K₂YBiSe₂S₂ [P2/m, monoclinic] was studied in DFT-HSE06, where its enthalpy of mixing ΔH_mix from the P2/m end members K₂YBiS₄ and K₂YBiSe₄ equals 4.405 meV/atom.